Simulation summary

With TM, we obtain for PdAgN2 [R-3m] a cell volume per atom of 12 A^3/atom.
Calculations on chalcopyrite LiAlTe₂ with PBEsol yield a low-frequency dielectric constant of 8.
With r²SCAN+D3(BJ)-ATM, we obtain for K2Li2ZrTe4 [C222] a lowest optical phonon frequency at Γ (imaginary shown as negative) of 35.51 cm⁻¹, an average ε∞ of 4.742 and a n∞ (orientational average) of 2.178.
With r2SCAN, we obtain for LuCuGe [P63/mmc] (on the lattice of LuCuSi) a mean nearest-neighbour distance of 2.554 Å and a Ge-site bond length averaged over the 3 nearest neighbours of 2.346 Å.
With r2SCAN, we obtain for ordered Mg₀.₅Zn₀.₅S₀.₂₅Te₀.₇₅ [Pmm2, No. 25] (ε_[100] = +1%, uniaxial) a low-frequency dielectric constant of 9.
With r²SCAN+D3(BJ)-ATM, we obtain for RbGaH₄ [F-43m, No. 216] a low-frequency dielectric constant of 5.
Calculations on HfSnS₂Se₂ [P-3m1, No. 164] (under biaxial strain of -1% in the (0001) plane) with rev-vdW-DF2 yield a cell volume per atom of 24 A^3/atom.
Calculations on ordered PbSnTeS₀.₅Se₀.₅ [Cm, No. 8] with r2SCAN yield a D_calc of 6.841 g/cm^3, a mean nearest-neighbour distance of 2.906 Å, a unit-cell edge length a of 14.61 Å, a unit-cell edge length b of 4.405 Å, a lattice parameter c of 7.806 Å and a β (conventional cell) of 100.3 deg.
Calculations on Na4AuCl3 [Pm-3m] with r2SCAN yield a cell volume per atom of 23 A^3/atom.
With mBEEF, we obtain for LiAuH₂ [R-3m, No. 166] (ε_[0001] = -1.5%, uniaxial) a cell volume per atom of 11 A^3/atom.
With r²SCAN+D4, we obtain for ordered BaSe₀.₂S₀.₆Te₀.₂ [Cm, No. 8] a calculated band gap of 2.3 eV.
With r2SCAN, we obtain for AgLaTe2 [R-3m] a mh* (harmonic average over directions) of 0.530 m0.